At the DFT-r2SCAN level, P4 Pu3 U1 [Pm-3m, no. 221] shows an average volume per atom of 23 Å^3/atom. At the r²SCAN+rVV10 level, Nb3WSe8 [Cm] shows an average volume per atom of 22 Å^3/atom. According to DFT-r2SCAN, Mn3 Nb2 Zr1 [P4/mmm, no. 123] has an average volume per atom of 17 Å^3/atom. According to DFT-r2SCAN, Ag1 Mo2 O8 Rh1 [P-3m1, no. 164] has an average volume per atom of 15 Å^3/atom. At the r²SCAN+rVV10 level, Br2 Cl1 K5 O1 [Immm, no. 71] shows an average volume per atom of 31 Å^3/atom. According to DFT-r2SCAN, TiTaS3 [P21/m] has an average volume per atom of 18 Å^3/atom. According to DFT-r2SCAN, Ca4 N4 U1 [C2/m, no. 12] has an average volume per atom of 17 Å^3/atom. According to r²SCAN+U, NaMoF4 [P21/c] has an average volume per atom of 14 Å^3/atom. According to r²SCAN+U+rVV10, HgWCl4 [P-1] has an average volume per atom of 24 Å^3/atom. According to r²SCAN+U, MgMn4Si8O22 [P1] has an average volume per atom of 12 Å^3/atom. According to DFT-r2SCAN, Sc2MgIr2 [Immm] has an average volume per atom of 18 Å^3/atom. According to r²SCAN+rVV10, Ag3 Br4 H1 [P2_1, no. 4] has an average volume per atom of 24 Å^3/atom.